{"compound": "LiMnF3", "space_group": "R3c", "method": "r2SCAN+U, at 0 K, by one route", "spontaneous electric polarisation (P_s) [μC cm⁻²]": 40.2}
{"compound": "Zr5Ti9S28", "space_group": "P2/m", "method": "HSE06", "calculated minimum vertical gap between the valence and conduction bands [eV]": 1.03}